Relaxed structures from a DFT study of interstitial O near the interface of amorphous Al2O3 on amorphous In3GaZn2O8

They can include metastable forms and reference structures, such as a clean host or a free molecule. Learned potentials proposed many of the starting structures, and made any amorphous part.

A periodic cell (Al104Ga20In60O317Zn40, charge -1, net moment 1 μB), relaxed in HSE06:
541
Lattice="11 11 0 -11 11 0 0 0 26.1985" pbc="T T T"
O -3.47 9.447 0.226
O 0.334 10.048 0.185
O 0.367 21.098 0.216
O 7.521 9.462 0.267
In -2.695 14.526 0.305
In -2.753 3.509 0.397
In 2.58 3.757 0.641
O -5.468 7.16 0.62
O 5.552 7.159 0.605
In 2.576 14.741 0.646
Zn -4.063 11.207 0.827
Zn 6.892 11.219 0.805
Zn -7.424 11.347 0.757
Zn 3.596 11.345 0.776
O -1.754 5.161 1.01
Ga -5.265 5.277 1.048
O -1.748 16.176 1.042
Ga -5.25 16.271 1.045
In 3.486 7.46 1.097
O 1.325 7.702 1.133
In -1.613 9.085 1.053
O -5.036 14.181 1.125
O 5.988 14.183 1.145
In 3.459 18.452 1.084
O 1.309 18.713 1.147
In -1.649 20.098 1.142
O 3.87 5.221 1.409
In 0.105 6.004 1.402
O 3.864 16.206 1.415
In 0.108 17.005 1.436
Zn 0.056 2.428 1.613
Zn 0.051 13.431 1.584
O -1.814 2.257 1.726
O -7.735 9.677 1.729
O 3.27 9.672 1.745
O -1.825 13.279 1.685
Zn 1.331 9.711 1.938
O -7.714 13.042 1.902
O 3.298 13.038 1.923
Zn -9.672 9.705 1.96
O 1.048 3.994 2.26
O 1.041 14.977 2.283
O -1.541 7.486 2.378
O -5.146 11.12 2.432
O 5.848 11.135 2.445
O -2.151 10.506 2.535
O 0.86 11.798 2.549
O -1.588 18.494 2.462
O 8.849 10.514 2.618
O -10.137 11.816 2.588
O -4.46 5.65 2.743
Zn -2.523 5.714 2.717
Zn -2.548 16.71 2.725
In -5.652 13.125 2.771
In 5.352 13.132 2.792
O -4.489 16.656 2.765
O -7.086 7.256 3.137
O 3.915 7.268 3.152
Zn 4.141 5.178 3.416
Zn 4.094 16.163 3.417
Ga -0.682 11.091 3.47
Ga 10.34 11.1 3.509
Ga 2.338 12.532 3.473
Ga -8.646 12.557 3.478
Zn -2.138 13.728 3.515
Zn -2.133 2.692 3.56
O 0.564 6.502 3.598
O 0.242 9.444 3.617
In 4.252 9.444 3.589
In -6.734 9.457 3.552
O 0.555 17.507 3.624
O 0.239 20.444 3.635
O -3.847 12.97 3.94
O -1.56 4.481 4.018
O 7.149 12.953 3.976
O -1.574 15.501 4.044
Ga -0.813 7.732 4.088
In -3.75 10.705 4.149
O -4.872 8.932 4.194
O 6.133 8.932 4.181
In 7.255 10.696 4.194
O -6.277 14.504 4.174
O 4.722 14.512 4.197
Ga -0.827 18.725 4.156
In 0.649 4.444 4.307
Zn 2.307 7.1 4.284
O 3.518 11.344 4.299
O -7.44 11.382 4.261
In 0.631 15.434 4.329
Zn 2.313 18.104 4.285
In -4.587 6.89 4.551
In 6.43 6.912 4.601
O -0.986 12.477 4.582
O -0.988 1.455 4.65
O 2.673 5.274 4.833
O 2.65 16.267 4.838
O 1.764 2.594 4.884
O 1.759 13.573 4.877
O -2.484 7.127 4.962
O -2.479 18.143 5.071
O -8.058 8.73 5.174
O 2.922 8.686 5.237
Zn 1.155 9.466 5.391
Zn 1.17 20.478 5.387
O -2.193 10.171 5.562
In -4.689 13.906 5.613
In 6.309 13.87 5.649
O -4.152 4.982 5.678
O 8.78 10.141 5.674
O -4.165 16.008 5.686
O -0.212 8.097 5.863
O -0.183 19.112 5.913
Zn -6.665 11.537 6.029
O -4.641 11.516 5.987
O 6.368 11.475 6.041
In -2.055 4.962 6.052
Zn 4.347 11.486 6.058
In -2.055 16.005 6.085
In 3.114 3.9 6.231
O -5.849 6.927 6.23
In 3.128 14.867 6.203
O 0.091 4.859 6.278
O 5.225 7.019 6.326
O 0.091 15.878 6.305
Zn 1.148 1.622 6.528
In 9.136 12.028 6.526
In -1.874 12.056 6.453
Zn 1.172 12.563 6.511
O -6.482 13.412 6.612
O 4.513 13.372 6.614
O -2.884 13.963 6.748
O -2.888 2.945 6.774
In -2.162 8.398 6.791
O -9.816 10.689 6.84
O 1.15 10.638 6.871
In -2.142 19.406 6.933
Zn 0.325 6.578 7.061
In 3.829 8.245 7.149
In -7.08 8.301 7.053
Zn 0.371 17.596 7.093
Zn -5.159 5.469 7.297
Zn -5.115 16.518 7.345
O -0.412 2.031 7.519
O -0.403 12.991 7.468
O -1.694 6.413 7.622
O -6.675 10.316 7.579
O 4.342 10.27 7.599
O 2.116 13.815 7.722
O -1.658 17.427 7.691
O 2.122 2.843 7.767
O 1.834 18.824 7.764
O 1.67 7.771 7.856
O -3.857 8.738 7.92
In -4.556 10.774 7.996
O 4.161 4.737 8.052
In 6.438 10.709 8.069
O 4.174 15.693 8.074
Ga 0.873 9.479 8.244
Ga 0.977 20.504 8.199
O 7.283 8.75 8.284
O -2.64 11.563 8.372
O 8.354 11.565 8.446
In -6.986 13.543 8.701
In 3.983 13.517 8.707
O -0.887 9.176 8.818
O -0.775 20.205 8.79
O -4.183 4.826 8.917
O -5.043 12.72 8.936
O 5.952 12.72 8.928
In -3.21 13.788 8.86
In 7.774 13.764 8.879
O -4.156 15.794 8.903
In 0.358 3.009 9.13
In 0.339 14.003 9.056
O -6.61 8.046 9.156
O 4.109 8.037 9.229
Zn -2.363 5.591 9.254
Zn -2.402 16.612 9.31
O -1.582 3.839 9.747
O -1.54 14.848 9.73
Zn 2.407 18.531 9.688
Zn 2.21 7.501 9.824
In -4.448 8.121 9.822
O -9.127 9.664 9.808
In 3.892 10.055 9.849
O 1.718 9.684 9.869
In -7.002 10.108 9.852
O 3.252 12.022 9.94
In 4.729 5.269 10.01
O -7.683 12.061 9.986
In 4.853 16.171 10.043
O -4.897 10.14 10.16
O 6 10.248 10.248
In -1.739 11.058 10.156
In 9.326 11.101 10.202
In 6.796 8.264 10.312
O 1.803 14.752 10.309
O 0.622 17.913 10.308
Ga -0.743 19.087 10.308
O -0.073 1.308 10.351
O 1.753 3.776 10.434
O -2.523 7.199 10.402
Ga -0.879 8.071 10.362
O -0.173 12.353 10.369
O 0.469 6.905 10.646
O -2.328 18.144 10.58
Zn -9.425 11.437 10.672
Zn 1.5 11.485 10.668
O 4.572 14.242 10.724
O -6.427 14.303 10.697
Zn 5.943 12.526 10.905
Zn -5.049 12.716 10.937
O -3.034 12.656 10.866
O 7.98 12.665 10.924
O 5.895 6.552 11.035
O 3.249 17.329 10.992
O 3.119 6.297 11.102
O -5.002 6.518 11.124
O -1.187 9.515 11.547
O -1.042 20.519 11.543
Ga -8.041 13.836 11.581
Ga 2.939 13.862 11.585
In 1.399 16.374 11.601
In -1.832 2.994 11.943
In 1.363 5.333 11.901
In -1.706 13.836 11.899
O -7.258 9.513 12.005
O 3.692 9.524 12.027
Zn -3.169 6.462 12.169
In -6.523 7.456 12.309
In 4.469 7.472 12.253
O -8.893 12.352 12.317
O 2.092 12.388 12.307
Zn -2.177 17.18 12.378
O -0.225 4.035 12.525
O 0.023 14.776 12.481
O 6.278 8.617 12.569
O -2.925 15.443 12.597
O -3.078 4.597 12.685
O -5.615 12.215 12.691
O 5.293 12.238 12.688
O -4.783 8.515 12.761
Zn -5.457 10.322 12.79
Zn 5.449 10.351 12.779
O 2.791 15.243 12.797
O 2.874 4.121 12.887
O -0.229 16.852 12.89
O -0.982 1.444 13.335
Ga -1.078 8.981 13.331
O -0.973 12.281 13.291
Ga -0.986 20.012 13.358
O -2.301 7.588 13.536
Ga 0.85 1.443 13.617
Ga 0.839 12.446 13.618
O -2.263 18.696 13.577
In -8.511 9.422 13.659
In 2.46 9.422 13.681
O 0.617 8.376 13.78
O 0.672 19.281 13.806
O 3.48 7.546 14.013
O 3.396 18.511 14.028
O 0.878 5.676 14.054
Ga -5.05 13.033 14.211
Ga 5.82 13.04 14.214
O -5.259 14.878 14.214
O 5.534 14.885 14.232
Al 0.085 15.352 14.179
Al -3.683 4.216 14.278
Al -0.024 4.21 14.255
Al -3.403 15.196 14.283
Zn 3.911 4.468 14.364
Zn 3.672 15.512 14.406
In 7.096 8.505 14.537
O -9.668 10.914 14.533
O -3.249 13.398 14.498
O 7.638 13.449 14.455
In -3.86 8.527 14.622
O 1.377 10.957 14.572
O 6.288 10.427 14.664
O -4.614 10.472 14.677
O 0.97 2.86 14.774
O 9.488 9.994 14.846
O 0.848 13.838 14.784
O -1.585 9.916 14.867
O 1.293 16.402 14.928
Al 0.728 7.087 15
O -1.511 15.525 14.991
Al 0.819 18.082 15.125
In -1.822 12.07 15.242
In 9.134 12.128 15.227
O -1.432 4.429 15.319
O -3.73 5.63 15.411
O -3.685 16.686 15.357
O 3.062 9.374 15.748
O -7.837 9.457 15.695
O 4.083 5.765 15.902
O -0.804 7.247 15.911
Al 3.661 7.629 15.858
Al -7.334 7.681 15.892
O -5.368 7.668 15.941
O 5.644 7.681 15.928
O -5.714 12.578 15.93
O 5.195 12.569 15.932
O 3.995 16.804 15.918
O -0.788 18.245 15.924
Al -2.051 5.97 16.035
Al -1.995 16.926 15.978
O 1.949 6.876 16.219
Al -9.155 10.513 16.243
O 3.05 3.52 16.291
Al -1.246 8.953 16.349
Al 1.824 10.53 16.281
Al -4.83 11.064 16.296
Al 6.116 11.064 16.277
O 2.948 14.537 16.283
Al -1.231 19.974 16.307
Al -5.294 5.846 16.421
Al 5.805 5.854 16.388
O 1.966 18.158 16.448
Al 1.259 2.633 16.544
Al 1.182 13.637 16.525
O 8.071 8.538 16.597
Al 2.223 16.258 16.569
O -0.592 2.053 16.711
Al 2.421 5.186 16.693
O -2.932 8.431 16.65
O -3.156 11.381 16.816
O 7.79 11.445 16.755
O -0.65 13.015 16.755
O 0.288 9.72 16.948
O -8.91 12.121 16.859
O 2.027 12.146 16.914
O 0.31 20.721 16.924
O 0.705 4.331 17.036
Al -6.43 13.864 16.957
Al 4.471 13.887 16.957
O -5.248 15.187 17.229
O 0.545 15.235 17.193
O 5.694 15.176 17.229
Al -1.222 3.642 17.265
O -5.479 9.859 17.399
O 5.49 9.855 17.395
Al -4.495 8.258 17.509
Al 6.551 8.296 17.474
Al -1.225 14.537 17.492
O -2.12 16.121 17.547
O -2.12 5.218 17.641
O 8.036 13.92 17.77
O -7.034 7.776 17.906
O 3.86 7.756 17.862
O -2.984 13.863 17.888
O -4.414 6.398 17.976
O -4.363 17.431 17.956
Al -3.764 4.466 18.111
Al -3.732 15.447 18.134
O -8.395 10.249 18.219
O 2.582 10.27 18.235
Al 4.077 9.412 18.338
Al 7.901 12.27 18.312
O 2.566 5.312 18.449
Al -6.885 9.433 18.361
Al -3.081 12.204 18.37
O -6.778 13.017 18.443
O 2.492 16.32 18.361
O 4.18 13.046 18.461
O 1.446 2.575 18.747
Al 0.829 9.631 18.684
Al -8.45 12.12 18.692
Al 2.527 12.147 18.734
Al 0.839 20.615 18.657
Al 2.701 6.974 18.937
O 1.405 13.556 18.887
Al 2.699 17.973 18.852
Al 1.09 4.384 19.029
O -0.785 3.515 19.109
Al 1.105 15.377 19.064
O 1.324 8.015 19.166
O 6.813 8.572 19.236
O -4.532 11.597 19.198
O 6.463 11.649 19.156
O 1.324 19.008 19.177
O -4.203 8.542 19.263
O -0.861 9.094 19.268
O 9.316 11.901 19.321
O -0.867 14.47 19.291
O -0.852 20.106 19.26
O 0.043 5.776 19.428
O -1.685 11.873 19.408
Al -0.123 1.87 19.457
O -10.216 11.22 19.521
O 0.024 16.742 19.508
O 0.761 11.194 19.606
Al -0.131 12.852 19.6
Al -3.806 6.808 19.698
Al -3.796 17.842 19.681
O -3.542 4.754 19.87
Al -1.579 5.051 19.873
Al -0.35 7.445 19.902
O -3.53 15.774 19.888
Al -0.338 18.45 19.91
O -2.092 6.82 20.026
Al -5.933 12.552 19.955
Al 5.061 12.577 19.964
Al -1.581 16.051 20.013
O -2.088 17.826 20.033
O 4.514 9.392 20.133
O -6.474 9.41 20.152
Al 9.465 10.378 20.231
Al -4.628 10.004 20.308
Al 6.362 10.032 20.27
Al -1.521 10.342 20.281
O -7.647 11.898 20.392
O 3.338 11.908 20.41
O 3.419 6.808 20.539
O 3.425 17.792 20.483
O 1.825 4.325 20.871
O -5.083 6.415 20.889
O 5.921 6.44 20.871
O -5.119 13.881 20.941
O 1.853 15.314 20.879
O 7.956 10.248 21.044
O 5.888 13.86 20.974
O -3.034 10.193 21.089
O 0.435 1.927 21.211
Al -6.209 7.787 21.258
Al 4.808 7.807 21.284
O 0.421 12.896 21.337
Al -4.892 15.69 21.308
Al 6.115 15.659 21.319
Al -10.069 11.219 21.42
O -5.433 11.407 21.415
O 5.55 11.398 21.377
O -8.944 9.858 21.544
Al -7.23 10.5 21.482
Al 3.785 10.52 21.479
Al 0.936 11.184 21.493
O -1.191 4.653 21.581
Al 2.922 5.511 21.612
O 0.135 7.441 21.614
O 2.079 9.835 21.573
Al 2.93 16.527 21.597
O 0.125 18.475 21.624
O 10.39 10.443 21.712
O -1.236 15.675 21.716
O -0.599 10.383 21.76
O -4.872 8.805 21.965
O 6.143 8.835 21.954
Al 1.348 3.112 22.052
Al 1.379 14.119 22.078
O 4.344 4.603 22.198
O 4.335 15.597 22.208
Al 6.488 12.707 22.303
Al -4.567 12.758 22.259
Al 1.693 8.145 22.383
Al 1.665 19.184 22.376
Al 0.079 5.755 22.478
Al 0.105 16.802 22.549
O -7.401 8.285 22.56
O 3.607 8.25 22.589
Al 7.533 9.618 22.633
Al -3.462 9.518 22.652
O -2.884 13.202 22.724
O 8.149 13.311 22.683
O -3.842 4.863 22.831
O 1.858 6.291 22.779
O -3.852 15.817 22.831
O 1.889 17.345 22.76
Al -2.191 4.121 22.952
O -8.255 13.443 22.983
O 2.745 13.407 23.011
Al -2.263 14.957 22.952
O 0.594 4.038 23.303
O -7.049 10.927 23.286
O 3.957 10.923 23.299
O 0.671 15.089 23.315
Al -0.563 9.946 23.442
O -10.013 11.457 23.403
Al -0.572 21.041 23.41
O -2.039 8.851 23.459
O 8.948 8.957 23.462
O 0.99 11.388 23.47
Al -6.881 14.427 23.509
Al 4.115 14.412 23.51
O -3.974 10.988 23.637
O 6.997 11.108 23.55
O -1.218 5.864 23.736
O -5.445 13.388 23.681
O 5.562 13.403 23.687
Al -8.38 11.886 23.848
O 0.733 8.768 23.858
Al 2.625 11.861 23.894
O -1.013 17.041 23.868
O 0.71 19.845 23.863
O -6.044 6.423 24.109
O 5.006 6.43 24.095
Al -4.497 5.747 24.234
Al -6.924 7.881 24.194
Al 4.127 7.889 24.212
Al -2.654 12.219 24.226
Al -4.444 16.76 24.238
Al 5.392 10.801 24.336
Al 8.533 12.538 24.255
Al -1.79 7.343 24.415
Al -5.64 10.766 24.351
Al -1.753 18.46 24.431
O -1.682 3.364 24.592
O -1.221 11.252 24.562
O 9.817 11.349 24.556
O -1.679 14.516 24.586
O -3.491 7.102 24.832
O -5.684 9.07 24.814
O 5.36 9.096 24.804
O -3.453 18.129 24.82
Al 0.054 3.834 24.945
Al 0.049 14.912 24.929
O 2.803 8.031 25.349
Al 0.489 11.611 25.341
O -7.007 14.393 25.288
O 3.99 14.386 25.297
O 2.762 19.04 25.342
Al 0.515 0.61 25.351
O -8.666 11.646 25.523
O -4.43 4.609 25.588
Al 0.997 8.386 25.618
O 2.314 11.651 25.574
O -3.563 12.764 25.642
O 7.44 12.791 25.645
Al -5.343 13.563 25.596
Al 5.668 13.584 25.585
O -4.399 15.623 25.592
Al 0.965 19.44 25.632
O -0.77 7.752 25.784
Al -4.508 8.192 25.809
Al 6.52 8.203 25.808
O -5.837 11.743 25.82
O 5.168 11.755 25.822
O 0.375 13.338 25.811
O -0.804 18.873 25.849
O 0.425 2.326 25.855
O 1.01 4.926 25.951
O 1.029 15.932 25.992
